DFT results

B2 ScAg (No. 221), r2SCAN-relaxed structure
functional: HSE06 + Boltzmann transport with a constant relaxation time
remark: the same calculation in r2SCAN missed its lab check on Hall coefficients for a constant mean free path
low-field ordinary Hall constant at 295 K (positive if hole-like): 0.394 ×10⁻¹⁰ m³/C

tetragonal Sr5Sn3 (No. 140), r2SCAN-relaxed structure
functional: HSE06 + Boltzmann transport with a constant mean free path
remark: the same calculation in r2SCAN missed its lab check; the structure isn't fully relaxed; its Fermi surface is small, so slight doping could change this greatly; a component's sign depends on the scattering that is assumed
ordinary low-field Hall coefficient RH for B ∥ a at 295 K (negative for electrons): -207 ×10⁻¹⁰ m³/C
weak-field ordinary Hall constant at 295 K for a c-axis field (positive if hole-like): -352 ×10⁻¹⁰ m³/C
orientation-averaged normal Hall coefficient at 295 K (low field, negative for n-type conduction): -255 ×10⁻¹⁰ m³/C

tetragonal Hf2Pt3 (No. 139), r2SCAN-relaxed structure
functional: LAK + Boltzmann transport with a constant relaxation time
remark: the same calculation in r2SCAN missed its lab check on Hall coefficients for a constant mean free path; the lattice has imaginary phonons at 295 K in one or more functionals; a component's sign depends on the scattering that is assumed
ordinary low-field Hall coefficient RH for B ∥ a at 295 K (negative for electrons): 0.769 ×10⁻¹⁰ m³/C
weak-field ordinary Hall constant at 295 K for a c-axis field (positive if hole-like): 0.100 ×10⁻¹⁰ m³/C
orientation-averaged normal Hall coefficient at 295 K (low field, negative for n-type conduction): 0.546 ×10⁻¹⁰ m³/C

B2 LuHg, r2SCAN-relaxed structure
functional: LAK + Boltzmann transport with a constant mean free path
remark: the same calculation in r2SCAN missed its lab check
low-field ordinary Hall constant at 295 K (positive if hole-like): 0.982 ×10⁻¹⁰ m³/C

CsCl-type LiAg (Pm-3m), r2SCAN structure
functional: PBEsol + Boltzmann transport with a constant mean free path
remark: the same calculation in r2SCAN missed its lab check
low-field ordinary Hall constant at 295 K (positive if hole-like): -1.24 ×10⁻¹⁰ m³/C

LuCu2 (Imma), r2SCAN structure, axes a < b < c
functional: r2SCAN + Boltzmann transport with a constant relaxation time
remark: this method missed its lab check on Hall coefficients for a constant mean free path
ordinary low-field Hall coefficient RH for B ∥ a at 295 K (negative for electrons): -0.421 ×10⁻¹⁰ m³/C
ordinary Hall effect (OHE) coefficient in a weak b-axis magnetic field at 295 K (negative for electrons): 0.337 ×10⁻¹⁰ m³/C
weak-field ordinary Hall constant at 295 K for a c-axis field (positive if hole-like): 1.54 ×10⁻¹⁰ m³/C
orientation-averaged normal Hall coefficient at 295 K (low field, negative for n-type conduction): 0.486 ×10⁻¹⁰ m³/C

trigonal Ti3O (No. 163), r2SCAN-relaxed structure
functional: PBEsol + Boltzmann transport with a constant relaxation time
remark: the same calculation in r2SCAN missed its lab check on Hall coefficients for a constant mean free path; the mean Hall coefficient's sign depends on the scattering that is assumed; so anisotropic that a polycrystal's value can lie far from the mean
ordinary low-field Hall coefficient RH for B ∥ a at 295 K (negative for electrons): -8.66 ×10⁻¹⁰ m³/C
weak-field ordinary Hall constant at 295 K for a c-axis field (positive if hole-like): 10.2 ×10⁻¹⁰ m³/C
orientation-averaged normal Hall coefficient at 295 K (low field, negative for n-type conduction): -2.38 ×10⁻¹⁰ m³/C

hexagonal Zr5Sb3S (No. 193), r2SCAN-relaxed structure
functional: LAK + Boltzmann transport with a constant relaxation time
remark: the same calculation in r2SCAN missed its lab check on Hall coefficients for a constant mean free path; a component's sign depends on the scattering that is assumed; so anisotropic that a polycrystal's value can lie far from the mean
ordinary low-field Hall coefficient RH for B ∥ a at 295 K (negative for electrons): -1.44 ×10⁻¹⁰ m³/C
weak-field ordinary Hall constant at 295 K for a c-axis field (positive if hole-like): 6.83 ×10⁻¹⁰ m³/C
orientation-averaged normal Hall coefficient at 295 K (low field, negative for n-type conduction): 1.32 ×10⁻¹⁰ m³/C